First-principles data

IGZO (space group P2/m, no. 10), V_Zn-H_i pair, ordered-cation model, N↑ − N↓ equivalent to 1 μB at q = 0 and 0 μB at q = -1 by DD-r2SCAN (remark: one charge is never the lowest (negative U)) => transition level above valence band (0/-1) 1.45 eV, transition level below conduction band (0/-1) 2.63 eV
α-quartz SiO2 (space group P3221), C on O's site next to Sn on Si's site, charge -1, spin 1/2, about C1 symmetry, nucleus: O with 2 Si at 1.60 to 1.61 Å, 3.22 Å from the atom with the most spin by HSE06 hybrid DFT => principal ¹⁷O hyperfine value (smallest in size) -3.47 MHz, principal ¹⁷O hyperfine value (middle in size) -3.51 MHz, principal ¹⁷O hyperfine value (largest in size) -6.56 MHz, core-polarization part of the isotropic ¹⁷O hyperfine coupling 0.55 MHz